Computed values

* AuCuAg2 (P4/mmm): EAM (force field) (remark: doubtful: the cell and its end members may not have kept one structure) energy of mixing from AuCu3 and AuAg3 in the Pm-3m structure 20.81 meV/atom
* AuCu2Ag (P4/mmm): r2SCAN (remark: doubtful: the cell and its end members may not have kept one structure) energy of mixing from AuCu3 and AuAg3 in the Pm-3m structure 59.48 meV/atom